Simulation summary

PBE0@PBE predicts that gallium antimonate (GaSbO<sub>4</sub>) (P3<sub>1</sub>21, #152) (in the GaAsO<sub>4</sub> lattice) has a calculated min. direct gap of 4.393 eV.

PBE+U predicts that LuCo<sub>7</sub>O<sub>12</sub> (Immm, #71) has a net spin moment of 0.10 Bohr magnetons per atom.

HSE06@PBE gives Ga<sub>4</sub>Al<sub>4</sub>P<sub>3</sub>As<sub>5</sub> (Pm, #6) a calculated min. direct gap of 1.859 eV.

HSE06@PBE predicts that a 2D sheet of ordered AlSe<sub>0.5</sub>S<sub>0.5</sub> (+2% equibiaxial in-plane strain) has a calculated min. direct gap of 3.409 eV.